Calculated properties

| crystal | space group | system | functional | remark | result |
|---|---|---|---|---|---|
| Ta4Cr9 | R-3m | - | r2SCAN | - | density of states N(E) averaged over approximately EF ± 0.4 eV 0.806 states/eV per atom |
| MgPd5Al4 intermetallic | No. 123 | (1 1 0) facet, 4.3 Å thick layer | r²SCAN+D3(BJ) | - | electron work function 4.6 eV |
| magnesium cadmium selenide Mg2CdSe3 | No. 9 | - | r2SCAN | - | electron effective mass m* 0.19 m_0 |
| ScSbSeTe2 | - | Se-site Br in a sheet, 1/4 substitution | r2SCAN | - | substitution energy 0.5 eV |
| HfTaCN | P3m1 | (11-20) surface, 9.3 Å film | r²SCAN+D3(BJ) | - | electron work function 3.9 eV |
| BaCuSF | - | (100) surface slab, thickness ~8 Å, Cl replacing the outermost F atoms | HSE06 | - | EA 2.5 eV |
| ordered Cd0.25Hg0.75Te | No. 115 | Hg-site Au (site 2 of 2), 1/12 substitution | mBEEF | doubtful: it includes the strain energy of another functional's geometry | substitution energy 0.4 eV |
| Ba2Al3 intermetallic | No. 2 | neutral Al monovacancy (site 2 of 2), 30-atom simulation cell, Ba-rich chemical potentials | r²SCAN+SOC | doubtful: it includes the strain energy of another functional's geometry | formation energy 0.3 eV |
| MnNiCu2 intermetallic | No. 119 | (1 0 0) facet, 3.6 Å thick layer | PBEsol | doubtful | spin polarization P close to the Fermi level -23.82 % |
| yttrium hafnium nitride YHf5N6 | No. 12 | neutral interstitial N, 36-atom supercell, elemental reference states | rMS-RPBEl | doubtful: it includes the strain energy of another functional's geometry | formation energy 2.7 eV |
| Ni2AgCuAl6 | P3m1 | (11-20) surface, 4.1 Å film | HSE06 | - | computed bandgap 0.0 eV |
| Y2Cu2Ga intermetallic | No. 71 | (1 0 0) facet, 8.2 Å thick layer | HSE06 | doubtful: it includes the strain energy of another functional's geometry | γ_surf 1.3 J/m^2 |
| sodium lead iridium hydride NaPbIrH6 | No. 216 | (1 1 0) facet, 10.4 Å thick layer | optB88-vdW | doubtful: it includes the strain energy of another functional's geometry | γ_surf 0.4 J/m^2 |
| ordered Ta0.5Nb0.5Pd5Ag2 | No. 65 | - | r2SCAN | - | density 11.72 g/cm3; mean nearest-neighbour (NN) spacing 2.752 angstrom; unit cell dimension a 5.648 angstrom; lattice parameter b 15.72 angstrom; cell length c 5.648 angstrom; average distance between Nb and its 12 nearest neighbours 2.765 angstrom |
| Mn2ZnGa9 intermetallic | No. 1 | far configuration | PBEsol | - | closest separation of the Zn atom pair 4.274 angstrom |
| Ag7In3 intermetallic | No. 2 | neutral Ag monovacancy (site 4 of 4), 30-atom simulation cell, In-rich chemical potentials | r2SCAN | - | formation energy 0.4 eV |
| niobium sulfide NbS2 | - | S-site P in a sheet, 1/24 substitution | LDA | doubtful: it includes the strain energy of another functional's geometry | substitution energy 2.1 eV |
| Ba2AgZn3In4 intermetallic | No. 115 | neutral Ba on the In site (site 2 of 3), 30 atoms per supercell | r2SCAN | - | density of states N(E) averaged over approximately EF ± 0.4 eV 0.513 states/eV per atom |
| A15 Nb3Al | - | - | MS0 | - | cell volume per atom 17 Å^3/atom |
| CoTeBr | No. 59 | - | HSE06 | doubtful | density of states N(E) averaged over approximately EF ± 0.2 eV 0.256 states/eV per atom; spin polarization P close to the Fermi level -8.28 % |
| barium niobium titanium oxide Ba3Nb2TiO9 | No. 164 | neutral Ba monovacancy (site 1 of 2), 30-atom supercell, elemental reference states | HSE06 | doubtful: it includes the strain energy of another functional's geometry | formation energy 3.0 eV |
| Ag12InSn3 | P4/mmm | neutral Ag vacancy (site 3 of 5), 32-atom cell, from the pure elements | HSE06 | doubtful: it includes the strain energy of another functional's geometry | formation energy 0.7 eV |
| ordered Ga0.75Al0.25P0.375As0.625 | No. 6 | neutral As monovacancy (site 1 of 5), 32 atoms per supercell | PBEsol | doubtful | total spin moment per cell 0.183 μB; largest single-site spin moment (m_max) 0.020 μB |
| Zn7Ga3 intermetallic | No. 2 | neutral Ga on the Zn site (site 3 of 4), 30-atom simulation cell, Zn-rich chemical potentials | mBEEF | doubtful: it includes the strain energy of another functional's geometry | formation energy -0.1 eV |
| manganese platinum fluoride MnPtF6 | No. 148 | (10-10) facet, 4.5 Å thick layer | PBEsol | not the ground state | net magnetic moment μ 0.5 μ_B/atom |
| Pt4Cu3 | R3 | neutral Pt-on-Cu antisite, 28-atom cell, Cu-rich | PBEsol | - | formation energy 0.4 eV |
| LaCu7O12 | Im-3 | Pt substituting for Cu (6-fold site), 1 in 14 | MACE-MPA-0 (machine-learned potential) | - | substitution energy -0.5 eV |
| HfIrCu4 intermetallic | No. 216 | Hf-site Nb, 1/4 substitution | PBEsol | - | substitution energy 0.7 eV |
| V5Al2C3 | R-3m | neutral V vacancy (site 3 of 3), 40-atom cell | optPBE-vdW | - | density of states N(E) averaged over approximately EF ± 0.4 eV 0.488 states/eV per atom |
| Pd3Au4Bi intermetallic | No. 139 | Pd-site Ag (next to 8 Au and 4 Pd), 1/15 substitution | HSE06 | - | density of states N(E) averaged over approximately EF ± 0.4 eV 0.304 states/eV per atom |
| manganese tin sulfide Mn2SnS6 | No. 12 | - | rVV10 | - | net magnetic moment μ 0.7 μ_B/atom |
| scandium cobalt nickel carbide ScCo2NiC | No. 123 | neutral Sc on the Ni site, 30 atoms per supercell | SOGGA | - | density of states N(E) averaged over approximately EF ± 0.4 eV 0.579 states/eV per atom |